| formula | functional | remark | Schottky barrier Φn [eV] | Schottky barrier Φp [eV] |
|---|---|---|---|---|
| cubic BaS(100) with a fcc Pt(100) overlayer | r²SCAN+rVV10 with HSE06 band edges | this method failed a lab check: a barrier's change between two metals on one substrate | 1.19 | 1.88 |
| WSi2 on SiGe(001) | r²SCAN with HSE06 band edges | - | 0.670 | 0.365 |